Calculations on Na2MoO2Te2 (#15) with HISS yield a computed lowest direct band-gap energy E_dir of 2.030 eV.
With r2SCAN+SOC, we obtain for Mo5IrAl2 (P-4m2) a density of states within about 0.2 eV of the Fermi energy of 0.593 states/eV per atom.